DFT results

compound & system & method & remark & result \\
\hline
bcc Mo Σ9(114)[1$\bar{1}$0] STGB (interstitial O at the boundary) & one O per 0.21 nm² of grain boundary, 0 K tensile test along the boundary normal without Poisson contraction, 36-site bicrystal, smallest width 4.5 Å, boundary separation 14 Å, strain referenced to the pristine bicrystal length, tensile positive & PBEsol & not fully relaxed & normal stress at 18% elongation 14.4 GPa \\
P substituting for Cu at the Σ5 (310)[001] symmetric tilt grain boundary in fcc Cu & one P atom per 0.20 nm² of boundary, pulled along its normal at 0 K with the lateral lattice held, 40-site bicrystal 3.6 Å across at its narrowest with boundaries 12 Å apart, strain counted from the clean bicrystal's length, tension positive & PBEsol & not fully relaxed & normal stress at 21% elongation 8.7 GPa \\
A2 (bcc) W as an ideal crystal & tensile test along the (112) normal at 0 K with fixed in-plane lattice parameters and no shear, slip prevented by using the smallest cell, tension taken as positive & RPBE & - & normal stress at 33.75% elongation 46.6 GPa; normal stress at 34.5% elongation 46.6 GPa; normal stress at 36% elongation 46.5 GPa; normal stress at 39% elongation 46.1 GPa; normal stress at 42% elongation 45.5 GPa \\
Σ7 (21-30)[0001] symmetric tilt grain boundary in hcp Ru & laterally clamped tension normal to the boundary at 0 K, bicrystal with 54 sites, least width 4.3 Å, boundary spacing 12 Å, 450 eV energy cutoff, clean bicrystal length as gauge length, tension counted positive & r2SCAN & - & normal stress at 0% elongation 0.3 GPa; normal stress at 3% elongation 12.9 GPa; normal stress at 6% elongation 21.9 GPa; normal stress at 9% elongation 28.3 GPa; normal stress at 12% elongation 30.6 GPa; normal stress at 12.75% elongation 30.7 GPa \\